Calculated properties

With r2SCAN ΔSCF on r2SCAN+rVV10 geometries, we obtain for a surface Ti atom (bonded to 8 Si, and to Cl and Mo of the adsorbate; level with the adsorbate-free surface's top heavy atom) beside intact adsorbed MoOCl4 on pristine (001) facet of C54-type TiSi2 (coverage 0.64 per nm²) (remark: its lab check passed, but had no case like this; the thin slab distorts; the surface is metastable, as it has a lower form; partly dissociated, with a bond stretched by over 18%; at best metastable, as a reacted form is lower) a Ti 2p3/2 binding energy shift relative to the substrate peak of 0.69 eV, an initial-state contribution to the Ti 2p3/2 core-level shift relative to the substrate peak of 0.96 eV and a ΔBE_final(Ti 2p3/2) vs. substrate peak of -0.27 eV.

Calculations on the band of the bend of OH bonded to Hf and Zn (the lower in wavenumber of 2 such; one mode per cell) at the reacting site after the step O-H* + HfCl4 → O-HfCl3* + HCl on ZnO(0001) (wurtzite, hydroxylated, bridging OH 5.6/nm²) (1.1 nm² cell) with r2SCAN+rVV10 (remark: such values missed their lab check in r2SCAN+rVV10; the slab has an unscreened polarization field; the product may have lower forms) yield a harmonic frequency ω of 1180 cm-1 and a harmonic frequency with H replaced by D of 855 cm-1.

With RPBE//r2SCAN+rVV10, we obtain for the reaction Al* + 3 F* + N2H4(g) → Al vacancy + AlF3(N2H4)(g) at a top Al atom (originally bonded to 3 F and 3 O) on fluorinated α-Al2O3(0001) with 10.2 F/nm² (in a rebuilt form of the surface, 1.37 nm² cell) (remark: not checked against measurements; the surface has many rebuilt forms, and lower ones may exist) a ΔE_overall per atom removed of 1.32 eV.

With harmonic transition-state theory on r2SCAN+rVV10//rev-vdW-DF2, we obtain for CH3C(CH3)NH(ads) → CH3C(CH2)NH(ads) + H(ads) on HfN(100) with mixed Hf/N termination (remark: the same calculation in rev-vdW-DF2 missed its lab check on barriers; the barrier may be far too high, as the path may not begin at the reactant's lowest pose) a log10 k_f(200 °C) in s⁻¹ of 2.0, a log10 k_f(300 °C) in s⁻¹ of 4.1, a log10 k_f(400 °C) in s⁻¹ of 5.5, a base-10 logarithm of the per-site reverse rate constant in s⁻¹ at 300 °C and unit coverages of -2.0 and a log10 of the reactive sticking probability at 300 °C of 0.0.

Calculations on an O atom (bonded to 1 In and 2 Zn; 1.46 Å from the defect) at interstitial H (charge -1; as a hydroxyl; nearest metals Ga at 2.3 Å, Zn at 2.5 Å, In at 2.6 Å, In at 2.8 Å and Zn at 2.8 Å) in amorphous 3:1:2 indium-gallium-zinc oxide with r²SCAN (remark: not checked against measurements; a learned potential made the glass; it may ionize in a larger cell; metals trap two of the electrons, and in HSE06 such forms are almost never as stable as charge +1; without the cell's charged background, about 0.2 eV higher per unit of positive charge; with the core hole its sign may differ) yield an initial-state ΔBE(O 1s) vs. the O mean in the defect-free film of 0.17 eV and a ΔE_B(O 1s, initial state) with respect to the same site in the defect-free cell of 0.48 eV.

Calculations on the aqueous conversion of [Ga(C2H3O2)3(H2O)3] (octahedral, singlet, ligand bound by 3 carboxyl O) to [Ga(C2H3O2)3(H2O)2] (octahedral, singlet, ligand bound by 4 carboxyl O) (balanced by liquid water; ligand, in any protonation state: acetate) with PBE0-D3(BJ)/SMD//B3LYP-D4 with no outer waters (remark: not checked against measurements) yield a standard free energy change ΔG° at 25 °C of -0.3 kJ mol⁻¹.

Calculations on a vacuum-separated Hf0.5Zr0.5O2 (010) slab containing 6 cation planes and constructed from the non-centrosymmetric orthorhombic structure (space group Pca2_1) (polar axis c, Hf and Zr in alternate planes, 2×1 cell, bare, doped with 2 Gd for Hf and 1 O vacancy per 53 Å² cell, dopants in the middle layers) with r2SCAN on r2SCAN+rVV10 geometries (remark: not checked against measurements; the doped film is only metastable; includes a rearrangement of a face) yield a doping reaction energy (reactant: bixbyite Gd2O3, by-product: monoclinic HfO2) of -0.162 eV per Gd and an absolute value of the change in the vacuum potential jump on dopant incorporation of 0.10 eV.

Calculations on an O atom (bonded to 1 In, 1 Ga and 1 Zn; to 1 In, 2 Ga and 1 Zn without the defect; 3.26 Å from the defect) at an O vacancy holding one H (charge -1; as H on metal; the missing O was bonded to 1 In, 1 Ga and 1 Zn; nearest metals Zn at 1.7 Å, Ga at 1.9 Å, In at 2.6 Å, Ga at 3.0 Å and Ga at 3.4 Å) in amorphous 1:2:1 indium-gallium-zinc oxide with r²SCAN (remark: not checked against measurements; a learned potential made the glass; it may ionize in a larger cell; metals trap two of the electrons, and in HSE06 such forms are almost never as stable as charge +1; without the cell's charged background, about 0.2 eV higher per unit of positive charge; with the core hole its sign may differ) yield an initial-state ΔBE(O 1s) vs. the O mean in the defect-free film of -0.36 eV and a ΔE_B(O 1s, initial state) with respect to the same site in the defect-free cell of -0.64 eV.